Task: estimate the PBEsol on HSE06 geometries result for the Mg$_{\mathrm{Al}}$-Si$_{\mathrm{Al}}$ complex in sapphire (alumina) (charge -1, spin 1/2, about C1 symmetry, nucleus: Mg with 6 O at 1.94 to 2.09 Å, part of the defect, 3.11 Å from the atom with the most spin) (remark: this charge is never the stable one; the isotropic part lacks core polarization).
Answer: ²⁵Mg isotropic hyperfine coupling constant -0.67 MHz and ²⁵Mg axial hyperfine parameter b (A∥ = a + 2b) -0.08 MHz

Task: estimate the r2SCAN+rVV10//rev-vdW-DF2 result for SiH$_{3}$Cl* → SiH$_{2}$Cl* + H* on Co/Si-terminated CoSi(100) with 3.2 Me-amd per nm² (1.56 nm² cell, Me-amd: N,N'-dimethylacetamidinate) (remark: the same calculation in rev-vdW-DF2 missed its lab check on clean surfaces' barriers; the layer has a lower arrangement that the search missed; the surface itself rearranges; the layer rearranges into a higher form than its reference, and a lower one may exist; the slab's lower magnetic state isn't used).
Answer: E$_{a}$,app (from the gas-phase reactant) -0.53 eV

Task: estimate the r2SCAN on HSE06 geometries result for W on Ga's site in zinc-blende GaAs (F-43m) (charge +1, spin 1, about Td symmetry, nucleus: Ga with 4 As at 2.45 to 2.46 Å, 8.01 Å from the atom with the most spin, mean of 12 alike).
Answer: atomic spin population (Voronoi partitioning) 0.002 electrons

Task: estimate the HSE06 on r2SCAN geometries result for an extra Mo atom in amorphous GeSe (charge +2, Fermi level at mid-gap, mean over cells' lowest sites) (remark: not checked against measurements; a learned potential made the glass; an electronic state is unsure).
Answer: solution energy (atomic Mo reference) -4.55 eV

Q: What does transition-state theory on r2SCAN+rVV10 give for a Mg adatom on Pt(100) (remark: this method missed its lab check on barriers; the prefactor is assumed, and may be tenfold off)?
A: The k$_{ex}$ per path, adatom ↔ surface atom (T = 25 °C) is 3.5e-05 s⁻¹, the k$_{ex}$ per path, adatom ↔ surface atom (T = 100 °C) is 0.10 s⁻¹, the k$_{ex}$ per path, adatom ↔ surface atom (T = 250 °C) is 870 s⁻¹ and the k$_{ex}$ per path, adatom ↔ surface atom (T = 400 °C) is 130000 s⁻¹.

Q: What does CCSD(T)//ωB97X-D3(BJ) give for the gas-phase dissociative ionization e⁻ + Sc(SMe)3 → Sc(SMe)2⁺ + SMe + 2 e⁻ (remark: not checked against measurements)?
A: The E$_{th}$ (thermochemical, 0 K) is 9.95 eV.

Task: estimate the r2SCAN result for Nb (Im-3m) (in shear on (110) along [001], other stresses relaxed) (remark: the structure may change to another form before the highest stress).
Answer: τ$_{true}$ at shear strain γ = 3% 0.14 GPa, τ$_{true}$ at shear strain γ = 3.5% 0.11 GPa, τ$_{true}$ at shear strain γ = 7% 0.76 GPa, τ$_{true}$ at shear strain γ = 10.5% 1.97 GPa, τ$_{true}$ at shear strain γ = 14% 3.33 GPa and τ$_{true}$ at shear strain γ = 17.5% 4.83 GPa

Q: What does r2SCAN give for a Ga atom (with a share of the trapped electrons; neighbours O at 1.85, 1.87 and 1.89 Å; nearest metal Ga at 2.46 Å; 1.64 Å from the defect) at an O vacancy with one H 2.2 Å away (charge -1; as H on metal; the missing O was bonded to 2 Ga and 2 Zn; the metals nearest to the vacant site are Ga at 1.4 Å, Ga at 1.6 Å, Zn at 2.1 Å, Zn at 2.6 Å and Zn at 2.7 Å) in non-crystalline Ga-Zn oxide of metal composition Ga:Zn = 1:1 (remark: a learned potential made the glass; metals trap two of the electrons)?
A: The change in s-orbital occupation in the atomic sphere relative to the same atom in the defect-free structure is 0.08.

Q: What does transition-state theory with Eckart tunneling on CCSD(T)//ωB97X-D3(BJ) give for the homogeneous gas reaction in which Al(CH$_{3}$)$_{2}$Cl and SiH(CH$_{3}$)$_{3}$ swap ligands to yield AlH(CH$_{3}$)Cl and Si(CH$_{3}$)$_{4}$ (remark: not checked against measurements)?
A: The log10 of the high-pressure-limit rate constant (cm³ molecule⁻¹ s⁻¹) at 100 °C is -29.7, the log10 of the high-pressure-limit rate constant (cm³ molecule⁻¹ s⁻¹) at 200 °C is -26.7, the log10 of the high-pressure-limit rate constant (cm³ molecule⁻¹ s⁻¹) at 300 °C is -24.7 and the log10 of the high-pressure-limit rate constant (cm³ molecule⁻¹ s⁻¹) at 400 °C is -23.3.

Q: What does r2SCAN on HSE06 geometries give for an In$_{\mathrm{C}}$ center in cubic diamond (carbon) (charge 0, spin 1/2, about C3v symmetry, nucleus: C with 4 C at 1.49 to 1.56 Å, 1.49 Å from the atom with the most spin, mean of 3 alike) (remark: in a test radical the isotropic part was over 25% off the all-electron value)?
A: The A$_{iso}$(¹³C) is -15.4 MHz and the dipolar ¹³C hyperfine coupling constant T (A∥ = a$_{iso}$ + 2T) is 2.37 MHz.

Task: estimate the optB86b-vdW result for a bilayer of GaSe-type GaInS2 (S-In-Ga-S from the bottom) on GaSe in AbbA AbbA stacking (bottom-up stacking notation, uppercase anions, strained into a commensurate 1×1 cell) (remark: not checked against measurements; sensitive to the choice of valence shells).
Answer: sliding energy measured from the AbbA BccB registry 70.68 meV per unit cell and interlayer distance between facing atomic planes 3.738 angstrom

Q: What does B2GP-PLYP-D3(BJ)//ωB97X-D3(BJ) give for the gas-phase dissociative electron attachment e⁻ + TiCl3(dmp) → TiCl2(dmp)⁻ + Cl (dmp: 3-dimethylaminopropyl) (remark: not checked against measurements)?
A: The E$_{th}$ (thermochemical, 0 K) is 3.11 eV.

Q: What does r2SCAN+rVV10 give for the etch step (*N)(*O)2Si(NH2) + HF(g) + H2O(g) → (*N)(*O)SiF(NH2) + *OH + H2O(g) (HF breaking the Si-O back bond, with H2O as the proton's relay) on amorphous Si$_{2}$N$_{2}$O surface bearing 1.7 NH$_{2}$ groups, 3.4 OH groups and 3.4 NH groups per square nanometer (Si site, starting coordination 2 O (1.63, 1.64 Å) + 2 N (1.71, 1.72 Å), rupture of the 1.63 Å bond, lateral cell area 1.18 nm²) (remark: not checked against measurements; a better way to the gas may need less; its edge-sharing tetrahedra may be unusually reactive; one patch of a glass that a learned potential made; one site of one small amorphous model; the surface is metastable, as it has a lower form)?
A: The desorption energy of the gas-phase product is 0.96 eV.

Task: estimate the r2SCAN on HSE06 geometries result for a Pd$_{\mathrm{Ti}}$ center in rutile titanium dioxide (charge +1, spin 1/2, about C1 symmetry, nucleus: Ti with 6 O at 1.89 to 2.04 Å, 4.57 Å from the atom with the most spin) (remark: a lower, rearranged state exists).
Answer: atomic spin population (Voronoi partitioning) -0.001 electrons

Task: estimate the r2SCAN result for an In atom (bonded to 6 O; 3.92 Å from the defect) at an O vacancy holding one H (charge +1; as H on metal; the missing O was bonded to 3 In and 1 Ga; nearest metals In at 2.3 Å, In at 2.4 Å, Ga at 2.4 Å, In at 2.5 Å and Ga at 2.8 Å) in amorphous indium gallium zinc oxide with an atomic ratio of In:Ga:Zn = 2:3:1 (remark: such values missed their lab check, which had only other elements; a learned potential made the glass).
Answer: C_Q(¹¹⁵In) -239 MHz and EFG tensor asymmetry 0.73

Task: estimate the rev-vdW-DF2 result for the reaction NH3* → NH2* + H* on Ru(0001) precovered with 6.9 Cl per nm² (1.02 nm² cell) (remark: this method missed its lab check on clean surfaces' barriers).
Answer: activation energy from the adsorbed reactant 1.73 eV, reverse activation barrier from the separately adsorbed products 1.02 eV, E$_{a}$,app (from the gas-phase reactant) 0.58 eV and transition-state destabilisation relative to the clean surface, both energies referenced to the gas (positive = less stable) 0.56 eV

Q: What does r2SCAN+rVV10 give for antipolar orthorhombic (Pbca) HfO2 with Ca on 6.25% of the cation sites and compensating vacancies on 3.12% of the O sites (clamped to the polar phase's (111) plane at 0% biaxial strain, in its own lowest orientation, one quasi-random Hf30Ca2O62 cell) (remark: not checked against measurements)?
A: The relative energy (polar Pca2_1 film = 0) is -20.0 meV per formula unit.

Q: What does HSE06 give for O on C's site with added H near the interface of nitrided SiO2 on the polar faces of 4H-SiC (0.9 Å inside 4H-SiC at interface 1 with nitrided SiO$_{2}$ (Si face, (0001))) (remark: one site in one model)?
A: The net spin moment of the cell at charge +2 is 1 μ_B and the peak single-atom spin from Hirshfeld population analysis, on Si, in the +2 charge state is 0.45 μ_B.

Task: estimate the rev-vdW-DF2//r2SCAN+rVV10 result for the etch step (*O)SiF3 + H2O(g) → *OH + SiF3(OH)(g) (H2O breaking the last Si-O back bond; once the site has reacted with 2 HF) on a-SiO$_{2}$ with a free-OH surface coverage of 1.4 groups/nm² (four-coordinate Si site, Si-F = 1.56/1.57/1.58 Å and Si-O = 1.59 Å in the initial state, 1.59 Å bond dissociates, 1.45 nm² periodic cell) (remark: not checked against measurements; one patch of a glass that a learned potential made; one site of one small amorphous model; the surface is metastable, as it has a lower form).
Answer: reactant adsorption energy (negative if bound) -0.54 eV, energy of reaction for infinitely separated reactants and products 0.25 eV, ΔE$_{rxn}$ (separated reactants → separated products, best site found) 0.18 eV, energy of the adsorbed products relative to the separated reactants -0.51 eV and desorption energy of the gas-phase product 0.76 eV

Task: estimate the HSE06 result for interstitial Br in zinc-blende GaP (F-43m) (in the lowest form on its migration path) (remark: not checked against measurements).
Answer: lowest eigenvalue of the elastic dipole tensor in charge state +1, with the Fermi level at the VBM (positive for lattice expansion) 8.2 eV, second-largest principal value of the elastic dipole tensor P$_{ij}$ at q = +1 with the Fermi level at the valence band edge (positive sign for expansion) 8.8 eV and P$_{1}$ in the +1 charge state for E$_{F}$ = E$_{v}$ (elastic dipole principal values ordered P$_{1}$ ≥ P$_{2}$ ≥ P$_{3}$, positive for dilatation of the crystal) 29.0 eV

Task: estimate the RPBE on r2SCAN geometries result for Zn on C's site in Ti3SiC2 (P63/mmc) (remark: not checked against measurements).
Answer: dissolution energy of Zn with bulk Zn and diamond as reference states 4.80 eV

Task: estimate the RPBE//rev-vdW-DF2 result for Ni–ligand bond scission in Ni(CH$_{3}$N(CH$_{3}$)CH$_{2}$CHN(CH$_{3}$)CH$_{3}$)* forming Ni* and CH$_{3}$N(CH$_{3}$)CH$_{2}$CHN(CH$_{3}$)CH$_{3}$* on NiAl(100) with Al termination.
Answer: activation energy from the adsorbed reactant 1.16 eV

Q: What does rev-vdW-DF2//r2SCAN+rVV10 give for the etch step SF4(g) → F (on 2 Ga) + SF3 (on 1 O) (SF4 breaking its S-F bond) on β-Ga$_{2}$O$_{3}$(010) (clean surface) (simulation cell of 1.37 nm²) (remark: not checked against measurements; the surface is metastable, as it has a lower form)?
A: The E$_{rxn}$ (product minus isolated reactants) is -1.98 eV.

Q: What does optB88-vdW//rev-vdW-DF2 give for the surface step SiH$_{3}$OC(CH$_{3}$)(CHC(CH$_{3}$)(O))* → SiH$_{2}$OC(CH$_{3}$)(CHC(CH$_{3}$)(O))* + H* on the Ir(100) surface (remark: not checked against measurements; a lower, chelated state may have been missed)?
A: The energy change of the surface reaction, each species adsorbed on its own is -1.89 eV.